DFT results

SrEuCuO$_4$ [I4mm]
functional: HSEsol
theoretical bandgap energy: 0.00 eV